Calculated properties

## W₂N (I4₁/amd), diffusion of interstitial Ta
r2SCAN results
net Bader charge of the Ta atom in the transition state: 0.94 e
transition-state tantalum magnetic moment: 0.0 μ_B
V_rel (saddle point): 28.6 Å^3
shortest Ta-N interatomic distance at the saddle point: 2.11 Å
shortest Ta-W interatomic distance at the saddle point: 2.30 Å

## TaN(100) (cubic, clean, distorted), surface Ta atom (bonded to 5 N, and to N of the adsorbate; 0.6 Å below the adsorbate-free surface's top heavy atom) beside intact adsorbed SiMe3(NMe2), at a coverage of 0.65/nm²
r2SCAN on r2SCAN+rVV10 geometries results
remark: the thin slab distorts; the surface is metastable, as it has a lower form; at best metastable, as a reacted form is lower
Bader atomic charge q(Ta) in the electronic ground state: 1.92 e
Bader charge of Ta with the core hole (hole charge included): 1.42 e